Task: estimate the r2SCAN meta-GGA result for tetragonal lead tungstate (I41/amd).
Answer: density 7.24 g/cm³, energy above competing phases 53 meV/atom and cohesive energy 5.70 eV/atom
When PbWO4 (tetragonal, I41/a) is measured, the density is 8.23 g/cm³.